r2SCAN+rVV10 gives SiH2/hydroxylated α-Al2O3(0001), bridging OH density 15.3 nm⁻² (molecular adsorption, coverage 0.73 nm⁻²) (remark: not checked against measurements) an adsorption energy, negative when adsorption is favourable of -1.99 eV. r2SCAN+rVV10//rev-vdW-DF2 gives the reaction Ni(dmap)2* → Ni(dmap)* + dmap* on Ni-terminated δ-Ni2Si(100) (axes b < a < c) (dmap: 1-dimethylamino-2-propoxide) (remark: the same calculation in rev-vdW-DF2 missed its lab check; DFT didn't follow the whole path) an energy barrier for the surface reaction from the adsorbed initial state of 0.63 eV and a transition-state level on the energy profile, with the gas-phase reactant as zero of -2.41 eV. r2SCAN on HSE06 geometries gives a Sc interstitial defect (Sc_i) in silicon (charge +1, spin 1, about C3v symmetry, nucleus: Si with 4 Si at 2.31 to 2.44 Å and 1 Sc at 2.55 Å, 2.55 Å from the atom with the most spin) (remark: the ground state is unsure) a net spin within the atom's Voronoi cell of 0.049 electrons. ωB97M-V//r2SCAN+rVV10 predicts that the etch step (*CH2)2(*O)SiF + H(g) → (*CH2)(*O)SiF• + *CH3 (H• breaking the Si-C back bond, from the C side; CH2 in place of two of the site's O neighbours) on hydroxylated low-cristobalite SiO2(101) with 4.9 non-geminal silanols per nm² (1.63 nm^2 surface supercell) (remark: r2SCAN+rVV10 missed its lab check on barriers; semilocal DFT tends to lower or remove radicals' barriers; the product probably lies well above its usual form) has a reverse activation energy of 1.49 eV. r2SCAN+rVV10 predicts that In-doped rocksalt ZnO with In on 4.17% of cation sites and charge-compensating cation vacancies on 2.08% (unstressed, disorder represented by a single Zn45In2O48 quasirandom cell) (remark: this method missed its lab check) has a ΔE vs. wurtzite (B4) of 109.1 meV per formula unit. r2SCAN gives a Ga atom (bonded to 4 O; 3.21 Å from the defect) at an O vacancy holding one H (charge -1; as H on metal; the missing O was bonded to 1 Ga and 2 Zn; nearest metals Zn at 1.6 Å, Ga at 1.7 Å, Zn at 2.1 Å, Zn at 2.8 Å and Zn at 3.7 Å) in low-density a-InGaZnO4 model with ρ = 5.24 g·cm⁻³ (remark: not checked against measurements; a learned potential made the glass; it may ionize in a larger cell; metals trap two of the electrons, and in HSE06 such forms are almost never as stable as charge +1; without the cell's charged background, about 0.2 eV higher per unit of positive charge; with the core hole its sign may differ) a Ga 1s binding energy shift without final-state effects, relative to the Ga average in the defect-free film of -0.58 eV and a Ga 1s binding energy shift without final-state effects, relative to the same atom in the absence of the defect of -0.37 eV. unimolecular rate theory on PBE0-D3(BJ) gives gaseous MoO2F2 (10 Pa in 100 Pa of N2) (remark: the same calculation in ωB97M-V missed its lab check on main-group rates) an upper-limit log10 k_tot (k_tot in s⁻¹), single-step unimolecular dissociation, all channels, 100 °C of -57.9, an upper-limit log10 k_tot (k_tot in s⁻¹), single-step unimolecular dissociation, all channels, 200 °C of -42.2, an upper-limit log10 k_tot (k_tot in s⁻¹), single-step unimolecular dissociation, all channels, 300 °C of -32.2 and an upper-limit log10 k_tot (k_tot in s⁻¹), single-step unimolecular dissociation, all channels, 400 °C of -25.2. harmonic transition-state theory on optB88-vdW//rev-vdW-DF2 predicts that the reaction MoBr4* + Si* → MoBr3* + SiBr* on Mo/Si-terminated tetragonal MoSi2(110) (remark: the same calculation in rev-vdW-DF2 missed its lab check on barriers) has a log₁₀(k_1/s⁻¹), forward step, per site with θ = 1 for each adsorbed reactant, T = 200 °C of 2.1, a log₁₀(k_1/s⁻¹), forward step, per site with θ = 1 for each adsorbed reactant, T = 300 °C of 4.1, a log₁₀(k_1/s⁻¹), forward step, per site with θ = 1 for each adsorbed reactant, T = 400 °C of 5.4 and a log₁₀(k_−1/s⁻¹), reverse step, per site with θ = 1 for each reacting adsorbate, T = 300 °C of 10.0.